At the DFT (PBEsol) level, tetragonal Se4SnZn2 in I-4 shows a cell volume per atom of 25 A^3/atom.
At the PBEsol+SOC level, tetragonal RhTa in P4/mmm shows a heat of formation of -0.5 eV atom⁻¹.
According to r2SCAN-L, trigonal Al3IrTi in P3m1 has a heat of formation of -0.5 eV atom⁻¹.
At the hybrid DFT (HSE06) level, monoclinic AgAu3Li4O4 in C2/m shows a calculated bandgap energy of 1.7 eV.
At the PBEsol+SOC level, hexagonal AgRbS4Y2 in P-6m2 shows a directionally averaged hole effective mass (harmonic mean) of 1.474 m₀.
According to DFT (PBEsol), cubic Al2CoFe in Fm-3m (at p = 15 GPa) (remark: without LO-TO splitting) has a highest Γ-point phonon frequency of 411 cm^-1.
According to r2SCAN+rVV10, scheelite lutetium orthovanadate (at p = 10 GPa) has a calculated E_g (direct) of 3.066 eV. Experiment gives LuVO4 (I41/amd) at ambient pressure a band gap of 3.8 eV (single crystal).
According to DFT (r2SCAN), YBiO4 in P2/c has a conduction-band effective mass of 0.39 m₀.
At the MACE-MPA-0 (machine-learned potential) level, orthorhombic Ba3CaO4 in Cmmm shows a cell volume per atom of 20 A^3/atom.
At the vdW-DF3-opt1 level, rhombohedral BiCaIMg in R-3m shows a cell volume per atom of 34 A^3/atom.
According to DFT (PBEsol), tetragonal CoSc4 in I4/m (+1% (100) biaxial strain) has a DOS near E_F (about ±0.2 eV) of 1.216 states/eV per atom, an elastic strain energy of 1.019 meV/atom and a half-trace of the in-plane stress tensor (compression negative) of 0.810 GPa.
At the DFT (r2SCAN) level, orthorhombic Co2MoW3 in Fmm2 shows a bulk resistivity at room temperature of 73 uOhm cm.